LDA (VWN) run on AgCuBi in I4mm, using the AgCuIn cell parameters finished: calculated bandgap energy = 0.00 eV
PET-OMat-S (machine-learned potential) run on Bi2Se3 in P21/m (remark: without LO-TO splitting) finished: highest optical phonon frequency at Γ = 172 cm⁻¹; vs measured: Bi2Se3 (R-3m): highest zone-centre phonon 180 cm⁻¹ (bulk A1g(2) mode, cooled in He-flow cryostat, Raman scattering)
r2SCAN run on CdHg3STe3 in Amm2, +1.6% biaxial strain in the (001) plane, other dimensions held finished: average distance from each atom to its closest neighbor = 2.737 Å, shortest bond length from S to its first coordination sphere = 2.651 Å, distance from sulfur to the furthest atom in its first coordination sphere = 2.673 Å
optB88-vdW run on VW in Fd-3m, biaxially strained by +1.5% in the (111) plane finished: density of states N(E) averaged over approximately E_F ± 0.2 eV = 0.874 states/eV per atom, mean carrier speed at the Fermi energy = 5.261 10⁵ m/s
HSE06 run on YRuRhAs2 in I-4m2 finished: minimum optical phonon frequency ω_min at the Γ point (imaginary modes negative) = 113.1 cm⁻¹
PBEsol+DMFT run on ScV3O6 in R3 finished: highest long-lived on-site d-electron moment in the paramagnetic (PM) phase = 1.916 Bohr magnetons, largest equal-time local magnetic moment of any d shell = 2.144 Bohr magnetons
HLE16 run on CsBaP in P4/nmm (remark: doubtful) finished: hole effective mass m_h* harmonically averaged over directions = 1.951 m_0
LDA run on Sn2Ge2S3Te in Pm finished: m_e* = 0.39 m_0
evGW0@r2SCAN run on MgCd3Se3Te in P3m1, using the MgZn3Se3Te cell parameters finished: calculated bandgap energy = 1.69 eV
optB88-vdW run on BiSbTe2I2 in Pm finished: incompressibility = 21 GPa
HSE06 run on Hg3Zn2S5 in R3m finished: calculated lowest direct bandgap = 1.005 eV
DD-r2SCANH run on NaK2F3 in I4/mmm finished: calculated bandgap energy = 12.07 eV
PET-OMat-S (machine-learned potential) run on Lu3ScB8 in P6/mmm finished: elastic modulus C44 = 174.7 GPa, maximum phonon frequency at Γ (simulation cell) = 736.6 cm⁻¹, ScB2–LuB2 mixing energy (P6/mmm endmembers as reference) = 7.511 meV per atom, polycrystalline Poisson's ratio ν (Hill average) = 0.120, polycrystalline P-wave velocity = 6.953 km s⁻¹, shear sound speed (polycrystalline) = 4.568 km s⁻¹
PBEsol run on MgCd2SeTe2 in P3m1 finished: average volume per atom = 31.6 Å3/atom
PBEsol run on BaRuNiGe2 in I-4m2 finished: calculated bandgap energy = 0.00 eV
PET-MAD-S 1.6 (machine-learned potential) run on CaPd2Zn2 in I4/mmm finished: average volume per atom = 18.7 Å3/atom